Relaxed structures from a DFT study of Cd on B's site at the B core of the 90° Shockley partial in BAs (F-43m)

They can include metastable forms and reference structures, such as a clean host or a free molecule. Learned potentials proposed many of the starting structures, and made any amorphous part.

The defect in the dipole's cell (As288B287Cd, charge -2, net moment 3 μB), relaxed in r2SCAN:
576
Lattice="16.5858 -16.6472 0.0114 18.557 16.6472 -0.0169 0 0 13.5337" pbc="T T T"
As 17.332 -14.208 0.028
B 19.243 -13.499 0.025
As 13.287 -11.45 0.023
As 19.156 -11.427 0.018
B 15.239 -10.741 0.023
B 21.071 -10.707 0.011
As 9.279 -8.686 0.023
As 15.205 -8.659 0.019
As 21.041 -8.653 0.009
B 11.257 -7.975 0.005
B 17.163 -7.967 0.016
As 17.183 -5.89 0.016
As 22.984 -5.918 0.002
B 24.924 -5.265 0.015
B 7.249 -5.173 0.016
B 13.269 -5.172 0.013
B 19.146 -5.201 0.011
As 24.958 -3.222 0.018
As 30.628 -3.207 0
As 7.183 -3.084 0.02
As 19.233 -3.127 0.013
B 3.159 -2.438 0.009
B 15.39 -2.412 0
B 21.199 -2.443 0.005
As 32.34 -0.373 0.002
As 15.598 -0.335 0.015
B 30.389 0.291 -0.006
B 0.995 0.352 0.042
B 17.574 0.354 0.005
As 17.804 2.426 0.007
As 29.994 2.364 0.02
As 6.495 2.486 0.004
As 12.094 2.585 0.005
B 25.822 2.997 0.011
B 19.789 3.116 0.008
B 31.936 3.12 0.016
B 14.024 3.199 0
As 25.846 5.117 0.006
As 14.085 5.244 0.001
As 19.891 5.191 0.007
B 27.839 5.836 0.007
B 16.025 5.914 0.002
B 21.873 5.871 0.01
As 16.049 7.972 0.002
As 21.9 7.956 0.008
B 12.19 8.647 0.002
B 23.87 8.648 0.011
B 17.988 8.662 0.002
As 12.178 10.683 0.013
As 17.962 10.731 0.001
As 23.848 10.745 0.007
B 14.096 11.388 -0.007
B 19.896 11.428 0.001
As 19.799 13.504 -0.007
B 15.929 14.184 -0.002
B 26.888 -2.593 0.062
As 2.984 -0.344 0.068
B 6.75 0.385 0.079
As 27.098 -0.589 0.238
B 11.654 0.607 0.248
B 10 0.651 0.887
As 10.425 -3.001 1.416
As 9.339 2.612 1.489
As 29.439 -0.522 1.618
B 7.362 5.971 1.641
As 14.41 -14.219 1.717
B 16.336 -13.504 1.718
As 16.239 -11.431 1.713
As 22.042 -11.402 1.693
B 12.257 -10.788 1.713
B 18.175 -10.733 1.709
As 12.236 -8.675 1.707
As 18.139 -8.661 1.706
As 23.931 -8.645 1.677
B 8.287 -7.961 1.716
B 14.212 -7.969 1.712
B 20.08 -7.963 1.702
B 25.872 -7.997 1.691
As 25.87 -5.968 1.7
As 14.231 -5.873 1.713
As 20.098 -5.897 1.702
As 8.273 -5.829 1.711
B 27.801 -5.315 1.728
B 16.216 -5.193 1.709
B 22.045 -5.215 1.696
B 10.285 -5.11 1.655
As 4.155 -3.119 1.688
As 16.305 -3.112 1.712
As 22.118 -3.147 1.699
B 29.691 -2.552 1.698
B 24.069 -2.487 1.706
B 6.073 -2.4 1.707
B 18.292 -2.426 1.706
B 12.441 -2.335 1.651
As 18.48 -0.351 1.705
As 24.223 -0.403 1.688
As 12.77 -0.255 1.736
B 20.472 0.337 1.69
B 33.237 0.343 1.698
B 14.724 0.38 1.714
As 26.741 2.299 1.74
As 3.642 2.448 1.709
As 20.743 2.406 1.697
As 14.92 2.457 1.695
B 28.874 2.969 1.704
B 16.876 3.133 1.699
B 22.78 3.07 1.698
B 5.521 3.187 1.687
B 11.208 3.331 1.672
As 28.829 5.109 1.699
As 16.969 5.204 1.695
As 22.854 5.158 1.699
As 11.213 5.332 1.683
B 24.859 5.823 1.71
B 18.927 5.89 1.697
B 13.152 5.952 1.691
As 24.87 7.943 1.704
As 13.159 7.985 1.695
As 18.957 7.964 1.696
B 15.089 8.668 1.694
B 20.912 8.652 1.697
As 15.064 10.721 1.694
As 20.886 10.733 1.695
B 16.984 11.423 1.694
B 22.833 11.438 1.695
As 16.904 13.491 1.691
B 18.812 14.198 1.693
As 18.616 16.291 1.703
As 27.8 -3.291 1.753
B 26.198 0.274 1.823
B 3.96 0.367 1.771
As 6.015 -0.294 1.861
As 9.996 0.109 2.91
B 8.355 3.276 3.239
B 30.306 0.299 3.343
As 8.332 5.302 3.311
As 17.334 -14.208 3.41
B 19.244 -13.495 3.409
As 13.285 -11.454 3.403
As 19.154 -11.428 3.4
B 15.238 -10.744 3.402
B 21.074 -10.722 3.391
As 9.277 -8.684 3.404
As 15.204 -8.662 3.401
As 21.04 -8.664 3.39
B 11.248 -7.95 3.393
B 17.163 -7.969 3.398
B 22.969 -7.975 3.375
As 17.184 -5.892 3.397
As 22.975 -5.933 3.385
As 11.256 -5.825 3.386
B 24.913 -5.3 3.386
B 7.211 -5.19 3.414
B 13.253 -5.155 3.404
B 19.145 -5.201 3.394
As 24.936 -3.274 3.392
As 30.629 -3.197 3.402
As 6.914 -3.125 3.423
As 13.312 -3.057 3.414
As 19.233 -3.128 3.394
B 26.846 -2.6 3.447
B 3.164 -2.442 3.41
B 15.343 -2.405 3.407
B 21.195 -2.442 3.391
Cd 9.145 -2.172 3.386
As 21.37 -0.368 3.388
As 32.304 -0.375 3.374
As 2.964 -0.347 3.421
As 15.557 -0.33 3.44
B 23.332 0.288 3.387
B 0.992 0.352 3.402
B 17.558 0.352 3.415
B 11.893 0.494 3.42
As 17.8 2.424 3.395
As 23.719 2.351 3.415
As 29.979 2.37 3.381
As 6.479 2.535 3.386
As 12.091 2.551 3.365
B 19.788 3.111 3.39
B 31.931 3.115 3.385
B 14.021 3.186 3.387
As 25.843 5.115 3.423
As 14.083 5.237 3.384
As 19.887 5.185 3.389
B 27.839 5.834 3.396
B 16.025 5.908 3.387
B 21.867 5.861 3.389
B 10.253 5.974 3.371
As 21.89 7.943 3.389
As 10.25 8 3.381
As 16.047 7.968 3.386
B 12.193 8.646 3.391
B 23.854 8.629 3.392
B 17.986 8.659 3.388
As 12.182 10.679 3.402
As 17.96 10.729 3.387
As 23.826 10.716 3.391
B 14.096 11.394 3.392
B 19.894 11.424 3.389
As 19.802 13.5 3.388
B 15.93 14.186 3.384
B 25.817 2.994 3.451
As 26.628 -0.591 3.629
B 6.938 0.524 3.674
B 8.591 0.545 4.356
As 9.204 2.538 4.928
As 24.282 -0.53 5.004
B 7.371 5.957 5.027
As 14.398 -14.223 5.099
B 16.329 -13.509 5.101
As 16.235 -11.436 5.096
As 22.042 -11.396 5.087
B 12.281 -10.756 5.093
B 18.171 -10.737 5.092
As 12.252 -8.661 5.088
As 18.135 -8.666 5.09
As 23.935 -8.649 5.061
B 8.283 -7.975 5.098
B 14.22 -7.962 5.091
B 20.075 -7.971 5.083
B 25.871 -7.981 5.08
As 8.275 -5.852 5.099
As 14.24 -5.873 5.09
As 20.09 -5.909 5.084
As 25.869 -5.95 5.087
B 27.805 -5.299 5.103
B 10.294 -5.172 5.123
B 16.221 -5.193 5.089
B 22.032 -5.232 5.077
As 27.793 -3.268 5.121
As 22.098 -3.178 5.081
As 4.129 -3.143 5.136
As 16.313 -3.115 5.091
B 24.034 -2.549 5.075
B 29.657 -2.499 5.085
B 6.026 -2.414 5.139
B 18.298 -2.426 5.086
As 18.495 -0.351 5.094
As 29.496 -0.405 5.065
B 20.47 0.342 5.081
B 33.238 0.341 5.075
B 3.848 0.366 5.123
B 14.584 0.376 5.147
As 26.983 2.33 5.128
As 14.897 2.448 5.092
As 20.732 2.412 5.086
As 3.641 2.454 5.089
B 16.866 3.124 5.086
B 22.75 3.088 5.086
B 28.954 3.075 5.092
B 5.53 3.203 5.084
B 11.146 3.188 5.054
As 11.18 5.249 5.059
As 16.964 5.199 5.082
As 22.844 5.169 5.085
As 28.878 5.163 5.084
B 24.844 5.843 5.095
B 13.127 5.91 5.076
B 18.925 5.884 5.082
As 24.863 7.948 5.087
As 13.145 7.959 5.08
As 18.954 7.958 5.081
B 15.082 8.647 5.078
B 20.908 8.643 5.083
As 15.063 10.703 5.077
As 20.879 10.723 5.084
B 16.983 11.42 5.079
B 22.822 11.42 5.09
As 16.907 13.492 5.078
B 18.819 14.198 5.085
As 18.635 16.292 5.081
B 12.39 -2.357 5.171
As 5.795 -0.31 5.165
As 12.505 -0.25 5.238
B 27.528 0.29 5.21
As 10.421 -3.101 5.266
As 8.699 -0.29 6.409
B 23.412 0.292 6.724
B 8.352 3.261 6.661
As 8.324 5.29 6.713
B 10.25 5.955 6.747
As 17.333 -14.208 6.795
B 19.245 -13.499 6.791
As 13.287 -11.45 6.789
As 19.156 -11.428 6.784
B 15.239 -10.742 6.789
B 21.072 -10.709 6.775
As 9.28 -8.694 6.792
As 15.205 -8.659 6.785
As 21.041 -8.654 6.773
B 11.263 -7.995 6.794
B 17.163 -7.967 6.783
B 22.974 -7.964 6.756
As 11.281 -5.903 6.785
As 17.183 -5.89 6.783
As 22.984 -5.918 6.767
B 24.924 -5.265 6.78
B 7.245 -5.185 6.791
B 13.271 -5.181 6.788
B 19.145 -5.202 6.778
As 24.958 -3.222 6.783
As 30.627 -3.207 6.768
As 7.179 -3.096 6.782
As 13.392 -3.087 6.804
As 19.233 -3.127 6.78
B 26.888 -2.593 6.827
B 3.157 -2.44 6.823
B 9.16 -2.368 6.751
B 15.388 -2.416 6.797
B 21.199 -2.443 6.771
As 21.405 -0.37 6.754
As 32.34 -0.373 6.77
As 2.988 -0.344 6.838
As 15.585 -0.338 6.793
B 30.388 0.291 6.761
B 0.997 0.353 6.811
B 6.757 0.378 6.828
B 17.565 0.352 6.778
As 17.8 2.424 6.779
As 23.737 2.356 6.752
As 29.994 2.364 6.786
As 6.5 2.478 6.766
As 12.073 2.561 6.789
B 25.821 2.995 6.778
B 19.787 3.115 6.778
B 31.936 3.12 6.782
B 14.008 3.185 6.774
As 25.845 5.114 6.774
As 14.078 5.234 6.773
As 19.889 5.189 6.776
B 27.838 5.831 6.774
B 16.02 5.908 6.772
B 21.871 5.868 6.779
As 10.249 7.986 6.754
As 16.046 7.967 6.772
As 21.898 7.953 6.777
B 12.189 8.644 6.771
B 23.868 8.643 6.781
B 17.985 8.659 6.773
As 12.177 10.681 6.78
As 17.96 10.729 6.774
As 23.845 10.739 6.778
B 14.095 11.387 6.762
B 19.894 11.426 6.778
As 19.797 13.503 6.791
B 15.929 14.184 6.768
As 27.098 -0.589 7.004
B 11.613 0.578 7.058
B 9.961 0.568 7.756
As 9.334 2.544 8.289
As 23.93 -8.644 8.441
B 10.28 -5.139 8.436
As 10.301 -3.016 8.409
As 29.438 -0.522 8.384
B 5.523 3.189 8.45
B 11.182 3.315 8.447
B 7.362 5.972 8.406
As 14.411 -14.22 8.484
B 16.337 -13.504 8.485
As 16.24 -11.432 8.479
As 22.043 -11.4 8.456
B 12.261 -10.799 8.485
B 18.175 -10.734 8.475
As 12.243 -8.695 8.482
As 18.14 -8.662 8.472
B 8.288 -7.975 8.483
B 14.215 -7.976 8.482
B 20.081 -7.964 8.467
B 25.871 -7.996 8.457
As 25.869 -5.968 8.465
As 8.286 -5.85 8.475
As 14.237 -5.88 8.483
As 20.099 -5.898 8.468
B 27.8 -5.315 8.494
B 16.22 -5.196 8.479
B 22.046 -5.214 8.461
As 27.798 -3.291 8.519
As 4.228 -3.11 8.494
As 16.32 -3.115 8.487
As 22.12 -3.147 8.464
B 29.688 -2.552 8.464
B 24.07 -2.488 8.471
B 6.192 -2.376 8.504
B 12.397 -2.353 8.459
B 18.302 -2.427 8.478
As 18.483 -0.351 8.472
As 24.224 -0.403 8.454
As 12.737 -0.28 8.53
B 20.473 0.337 8.457
B 33.237 0.343 8.466
B 3.972 0.369 8.536
B 14.701 0.369 8.492
As 26.741 2.297 8.507
As 3.646 2.449 8.474
As 14.906 2.445 8.468
As 20.745 2.407 8.465
B 28.874 2.966 8.471
B 16.867 3.129 8.469
B 22.781 3.071 8.466
As 28.83 5.104 8.467
As 16.965 5.2 8.464
As 22.857 5.159 8.467
As 11.205 5.317 8.455
B 24.859 5.822 8.478
B 13.142 5.943 8.46
B 18.926 5.891 8.466
As 24.874 7.943 8.471
As 13.155 7.978 8.464
As 18.96 7.966 8.465
B 15.084 8.663 8.462
B 20.918 8.659 8.466
As 15.061 10.718 8.462
As 20.898 10.741 8.468
B 16.981 11.422 8.464
B 22.853 11.449 8.47
As 16.898 13.49 8.465
B 18.804 14.197 8.472
As 18.617 16.29 8.471
As 6.042 -0.274 8.628
B 26.198 0.274 8.59
As 9.854 -0.237 9.797
B 8.352 3.283 10.007
B 22.968 -7.971 10.139
B 9.409 -2.299 10.076
As 32.303 -0.375 10.14
B 30.305 0.299 10.11
As 29.979 2.369 10.149
As 12.032 2.491 10.133
As 8.331 5.305 10.074
B 10.25 5.979 10.136
As 10.249 8.001 10.147
As 17.335 -14.208 10.176
B 19.246 -13.495 10.175
As 13.288 -11.461 10.172
As 19.155 -11.428 10.166
B 15.24 -10.747 10.17
B 21.074 -10.722 10.156
As 9.279 -8.693 10.171
As 15.208 -8.666 10.169
As 21.04 -8.664 10.156
B 11.252 -7.965 10.163
B 17.166 -7.972 10.165
As 17.189 -5.896 10.165
As 22.974 -5.931 10.151
As 11.259 -5.845 10.15
B 24.913 -5.299 10.152
B 13.255 -5.162 10.173
B 19.149 -5.203 10.161
B 7.304 -5.117 10.174
As 24.936 -3.273 10.159
As 30.623 -3.197 10.169
As 13.322 -3.062 10.179
As 19.244 -3.13 10.161
As 7.292 -2.98 10.171
B 26.845 -2.6 10.214
B 3.188 -2.438 10.175
B 15.354 -2.407 10.175
B 21.202 -2.443 10.158
As 21.374 -0.368 10.154
As 2.974 -0.344 10.186
As 15.562 -0.331 10.206
B 23.334 0.288 10.153
B 0.997 0.352 10.167
B 11.798 0.405 10.201
B 17.563 0.353 10.181
As 17.803 2.426 10.16
As 23.721 2.351 10.182
As 6.473 2.555 10.157
B 25.817 2.993 10.218
B 13.982 3.149 10.154
B 19.792 3.116 10.156
B 31.932 3.11 10.153
As 25.844 5.113 10.191
As 14.065 5.215 10.151
As 19.894 5.194 10.155
B 27.84 5.828 10.164
B 16.013 5.896 10.154
B 21.879 5.876 10.156
As 16.042 7.96 10.152
As 21.91 7.967 10.155
B 12.191 8.647 10.157
B 17.984 8.657 10.155
B 23.887 8.667 10.159
As 12.181 10.679 10.169
As 17.961 10.728 10.154
As 23.88 10.779 10.157
B 14.093 11.394 10.159
B 19.898 11.426 10.156
As 19.815 13.501 10.155
B 15.921 14.186 10.151
As 26.629 -0.591 10.396
B 6.929 0.559 10.456
B 8.572 0.562 11.163
As 9.194 2.533 11.684
As 23.933 -8.642 11.825
B 25.87 -7.977 11.846
B 22.033 -5.232 11.845
B 10.274 -5.129 11.843
As 22.1 -3.179 11.849
As 16.329 -3.117 11.85
As 10.295 -3.003 11.791
B 24.036 -2.549 11.844
B 18.309 -2.426 11.849
As 24.283 -0.531 11.771
As 29.495 -0.405 11.833
B 20.475 0.343 11.846
B 33.238 0.341 11.841
B 16.867 3.126 11.848
B 11.134 3.194 11.817
As 11.177 5.25 11.822
As 16.966 5.201 11.846
B 13.123 5.911 11.84
B 18.929 5.889 11.847
B 7.366 5.968 11.786
As 13.144 7.958 11.844
As 18.96 7.964 11.846
B 15.08 8.647 11.843
B 20.918 8.654 11.847
As 15.062 10.703 11.842
As 20.895 10.735 11.845
B 16.981 11.42 11.843
B 22.847 11.438 11.846
As 16.903 13.492 11.838
B 18.812 14.198 11.839
As 18.635 16.292 11.845
As 14.399 -14.225 11.866
B 16.33 -13.51 11.868
As 16.236 -11.437 11.864
As 22.039 -11.39 11.856
B 12.283 -10.76 11.86
B 18.172 -10.738 11.86
As 12.254 -8.666 11.853
As 18.136 -8.667 11.858
B 8.287 -7.974 11.863
B 14.223 -7.964 11.858
B 20.076 -7.972 11.85
As 8.287 -5.85 11.862
As 14.242 -5.876 11.856
As 20.092 -5.909 11.852
As 25.868 -5.948 11.854
B 27.804 -5.298 11.87
B 16.225 -5.195 11.855
As 27.792 -3.268 11.889
As 4.209 -3.127 11.859
B 29.655 -2.499 11.852
B 6.152 -2.376 11.862
B 12.352 -2.341 11.888
As 18.503 -0.35 11.857
As 5.803 -0.29 11.938
B 3.849 0.366 11.892
B 14.594 0.378 11.907
As 26.984 2.33 11.895
As 14.897 2.448 11.852
As 20.735 2.414 11.851
As 3.639 2.456 11.857
B 22.753 3.091 11.851
B 28.955 3.074 11.859
B 5.524 3.211 11.855
As 22.848 5.173 11.851
As 28.879 5.162 11.852
B 24.847 5.848 11.86
As 24.87 7.956 11.853
As 12.521 -0.248 11.991
B 27.528 0.29 11.977
As 8.689 -0.257 13.16
B 9.153 -2.328 13.394
B 8.335 3.289 13.398
B 22.974 -7.964 13.525
As 11.272 -5.865 13.525
As 13.389 -3.08 13.529
As 21.406 -0.37 13.521
B 23.412 0.293 13.491
As 23.737 2.357 13.518
As 8.318 5.309 13.472
B 10.25 5.961 13.51
As 10.249 7.991 13.519
